Calculated properties

[ωB97M-V/SMD//B3LYP-D4] the aqueous cleavage of the Ge-N bond of GeF3-NHGe(OH)3 (a cluster model of the oxidised surface of a nitride of Ge) by HF with H3O⁺, 3 further explicit waters, etchant at 1 mol/L, its parts already together, associative path (remark: this method missed its lab check): Gibbs free energy of the reactant complex relative to the separated reactants at 25 °C = 30.5 kJ/mol, free energy of intermediate 1 (adduct) at 25 °C with respect to the separated reactants = 4.0 kJ/mol, free energy of the second transition state (3 hydrogen transfers) with respect to the isolated reactants at 25 °C = 11.5 kJ/mol, second-intermediate free energy referenced to the free reactants (adduct, 25 °C) = -15.8 kJ/mol, Gibbs free energy of the third transition state (Ge–F bond formation with 2 H transfers) relative to the separated reactants at 25 °C = -9.1 kJ/mol, ΔG(INT3, adduct) vs. separated reactants at 25 °C = -65.2 kJ/mol
[ωB97M-V/C-PCM//B3LYP-D4] aqueous cleavage of the Si-O bond of Si(OH)3-OPO(OH)2 (a cluster model of phosphosilicate glass) by HO2⁻ (keeping its O-O bond), 3 extra explicit H2O, [etchant] = 1 M, associative pathway (remark: this method missed its lab check): Gibbs free energy of the reactant complex relative to the separated reactants at 25 °C = -97.2 kJ/mol, ΔG‡(TS1) relative to separated reactants (Si–O formation + 2 H transfers, 25 °C) = -27.4 kJ/mol, ΔG of the adduct intermediate with respect to the separate reactants at 25 °C = -63.4 kJ/mol, ΔG‡(TS2) with respect to the separated reactants for Si–O bond scission at 25 °C = -45.2 kJ/mol, ΔG_PC relative to isolated reactants (T = 25 °C) = -79.9 kJ/mol
[ωB97M-V/C-PCM//B3LYP-D4] aqueous germanium–germanium bond oxidation in the GeH2(OH)–GeH3 cluster model of Ge with ClO⁻ as the oxidant, microsolvated by 3 additional H2O, c(etchant) = 1 mol/L, oxidation in multiple steps (remark: this method missed its lab check): Gibbs free energy of the reactant complex relative to the separated reactants at 25 °C = 25.8 kJ/mol, ΔG of the adduct intermediate with respect to the separate reactants at 25 °C = 26.4 kJ/mol, Gibbs energy of the second transition state relative to the separated reactants (Ge-O forms, Ge-Ge breaks and O-Cl breaks, 25 °C) = 83.3 kJ/mol, ΔG_PC relative to isolated reactants (T = 25 °C) = -335.1 kJ/mol
[LC-ωPBE-D3(BJ)/SMD//B3LYP-D4] cleavage of the Si–O bond by aqueous HF2⁻ in the Si(OSiH3)(OH)2-OSiH3 cluster model of SiO2, 6 extra explicit H2O, [etchant] = 1 M, associative pathway (remark: this method missed its lab check): Gibbs free energy of the reactant complex relative to the separated reactants at 25 °C = 18.1 kJ/mol, Gibbs energy of activation Δ‡G for TS1 measured from the isolated reactants (formation of the Si-F bond, 25 °C) = 46.9 kJ/mol, free energy of intermediate 1 (adduct) at 25 °C with respect to the separated reactants = 40.8 kJ/mol, second-intermediate free energy referenced to the free reactants (adduct, 25 °C) = 42.1 kJ/mol, Gibbs energy ΔG of the Si–O bond-breaking transition state TS3 at 25 °C referenced to infinitely separated reactants = 44.4 kJ/mol, ΔG_PC relative to isolated reactants (T = 25 °C) = 23.5 kJ/mol
[r2SCAN-D4/SMD//B3LYP-D4] hydrolytic Si–Cl bond cleavage by aqueous acid (H3O⁺) in the Si(SiH3)3–Cl cluster model of halogen-etched Si, 2 extra explicit H2O, [etchant] = 1 M, associative pathway (remark: this method missed its lab check; probably too high, as the hydronium must stay beside the bond): Gibbs free energy of the reactant complex relative to the separated reactants at 25 °C = 35.0 kJ/mol, ΔG of the adduct intermediate with respect to the separate reactants at 25 °C = 77.0 kJ/mol, ΔG_PC relative to isolated reactants (T = 25 °C) = 68.2 kJ/mol
[r2SCAN-D4/SMD//B3LYP-D4] Si-Si bond of the SiGe cluster model Si(OH)3-Si(SiH3)(GeH3)2 undergoing oxidation by peroxyacetic acid in aqueous solution, microsolvated by 3 additional H2O, c(etchant) = 1 mol/L, oxidation in multiple steps (remark: this method missed its lab check): Gibbs free energy of the reactant complex relative to the separated reactants at 25 °C = 11.2 kJ/mol, Gibbs free energy of the first transition state (Si-O bond formation and H transfer) relative to the separated reactants at 25 °C = 65.2 kJ/mol, free energy of intermediate 1 (adduct) at 25 °C with respect to the separated reactants = 43.7 kJ/mol, second-intermediate free energy referenced to the free reactants (adduct, 25 °C) = 32.4 kJ/mol, free energy of transition state 3 relative to the isolated reactants, Si-O bond forming while the Si-Si and O-O bonds break with H transfer, 25 °C = 28.7 kJ/mol, ΔG_PC relative to isolated reactants (T = 25 °C) = -496.3 kJ/mol
[DLPNO-CCSD(T)/CBS//B3LYP-D4 plus ωB97M-V/SMD solvation] HF2⁻-induced splitting of the Si–Si linkage in SiH2F-SiH3 (a molecular model of silicon) in water with NH4⁺ present, 1 M pre-complexed etchant, +3 explicit H2O, associative route (remark: this method missed its lab check): Gibbs free energy of the reactant complex relative to the separated reactants at 25 °C = 23.0 kJ/mol, ΔG‡(TS1) relative to separated reactants (Si–F formation + 2 H transfers, 25 °C) = 40.9 kJ/mol, free energy of intermediate 1 (adduct) at 25 °C with respect to the separated reactants = 20.2 kJ/mol, ΔG(TS2, Si–Si cleavage) vs. separated reactants at 25 °C = 81.5 kJ/mol, Gibbs free energy change at 25 °C from the separated reactants to the second intermediate, with the bond broken and a new group bonded to the central atom = 72.7 kJ/mol, Gibbs free energy of the third transition state (Si–O bond formation with 3 H transfers) relative to the separated reactants at 25 °C = 75.6 kJ/mol
[PBE0-D3(BJ)/SMD//B3LYP-D4] oxidation of Si(OH)3-H at the Si-H bond by aqueous H2O2 in the presence of HCl, nonconcerted oxidation, 3 additional explicit H₂O, 1 M preformed etchant complex (remark: this method missed its lab check): Gibbs free energy of the reactant complex relative to the separated reactants at 25 °C = 11.7 kJ/mol, ΔG‡(TS1) relative to separated reactants (Si–O formation + 2 H transfers, 25 °C) = 65.3 kJ/mol, ΔG of the adduct intermediate with respect to the separate reactants at 25 °C = 48.5 kJ/mol, Gibbs energy of TS II relative to the separated reactants, H–O bond formation, Si–H bond cleavage, O–O bond cleavage and 2 H transfers, 25 °C = 95.8 kJ/mol, ΔG_PC relative to isolated reactants (T = 25 °C) = -444.0 kJ/mol
[ωB97M-V/SMD//B3LYP-D4] the aqueous cleavage of the Si-O bond of Si(OH)2F-OSiH3 (a cluster model of SiO2) by water, 4 further explicit waters, in pure water, associative path (remark: this method missed its lab check): Gibbs free energy of the reactant complex relative to the separated reactants at 25 °C = 10.4 kJ/mol, Gibbs energy of activation Δ‡G for TS1 measured from the isolated reactants (formation of the Si-O bond, 25 °C) = 40.1 kJ/mol, free energy of intermediate 1 (adduct) at 25 °C with respect to the separated reactants = 30.7 kJ/mol, second-intermediate free energy referenced to the free reactants (adduct, 25 °C) = 49.8 kJ/mol, Gibbs free energy of TS3 (H transfer) relative to the separated reactants at 25 °C = 55.4 kJ/mol, ΔG(INT3, adduct) vs. separated reactants at 25 °C = 51.2 kJ/mol
[ωB97M-V/SMD//B3LYP-D4] the aqueous cleavage of the Zr-O bond of Zr(OH)3-OZr(OH)3 (a cluster model of ZrO2) by HF, 6 further explicit waters, etchant at 1 mol/L, a path on which the metal first binds the new group (remark: this method missed its lab check; includes the metal's uptake of water; the metal may hold too few waters; forms with a further bridge, which can be much lower, were left out): Gibbs free energy of the reactant complex relative to the separated reactants at 25 °C = -113.0 kJ/mol, Gibbs energy of activation Δ‡G for TS1 measured from the isolated reactants (formation of the Zr-F bond, 25 °C) = -82.8 kJ/mol, G(first intermediate) − G(separated reactants) at 25 °C (intermediate with the bond intact and a new non-water group on the metal) = -138.5 kJ/mol, free energy of the second transition state (2 hydrogen transfers) with respect to the isolated reactants at 25 °C = -108.2 kJ/mol, Gibbs free energy change at 25 °C from the separated reactants to the second intermediate, with the bond intact and a new non-water ligand on the metal center = -140.1 kJ/mol, ΔG(TS3, 2 H transfers) vs. separated reactants at 25 °C = -93.8 kJ/mol
[LC-ωPBE-D3(BJ)/SMD//B3LYP-D4] the aqueous oxidation of the Si-C bond of Si(OH)F2-CH3 (a cluster model of a low-k organosilicate) by H2O2, 3 further explicit waters, etchant at 1 mol/L, multistep oxidation (remark: this method missed its lab check): Gibbs free energy of the reactant complex relative to the separated reactants at 25 °C = 26.6 kJ/mol, ΔG of the adduct intermediate with respect to the separate reactants at 25 °C = 61.5 kJ/mol, Gibbs energy of the second transition state relative to the separated reactants, C–O forms, Si–C breaks, O–O breaks and H transfer, 25 °C = 168.4 kJ/mol, ΔG_PC relative to isolated reactants (T = 25 °C) = -308.9 kJ/mol
[ωB97M-V/C-PCM//B3LYP-D4] cleavage of the Ge–O bond by aqueous OH⁻ in the Ge(OGeH3)(OH)2-OGeH3 cluster model of GeO2, 3 extra explicit H2O, [etchant] = 1 M, associative pathway (remark: this method missed its lab check): Gibbs free energy of the reactant complex relative to the separated reactants at 25 °C = -10.2 kJ/mol, Gibbs free energy of the first transition state (Ge-O bond formation and H transfer) relative to the separated reactants at 25 °C = 13.8 kJ/mol, ΔG of the adduct intermediate with respect to the separate reactants at 25 °C = -21.2 kJ/mol, ΔG‡(TS2) with respect to the separated reactants for Ge–O bond scission at 25 °C = 16.5 kJ/mol, ΔG_PC relative to isolated reactants (T = 25 °C) = -0.6 kJ/mol